DFT results

Q: What does r2SCAN give for CaPb2SnTe4 in P2/m (-1.2% uniaxial strain along [001])?
A: The volume is 33.7 Å^3/atom.

Q: What does PET-OMAD-S (machine-learned potential) give for Sr3Au2Mg2P4 in P-3m1?
A: The C44 is 38.41 GPa, the νH is 0.234, the speed of sound (longitudinal, polycrystalline) is 4.542 km/s, the transverse wave speed cT in a polycrystalline solid is 2.675 km/s and the Debye temperature derived from elastic moduli is 312.2 K.

Task: estimate the HSE06 result for Pb3Ge2Si in #156 (constrained to the Sn3Ge2Si lattice).
Answer: density of states within about 0.2 eV of the Fermi energy 0.045 states/eV per atom

Task: estimate the SevenNet-l3i5 (machine-learned potential) result for chalcopyrite ZnSnSb2.
Answer: formation enthalpy -0.06 eV atom⁻¹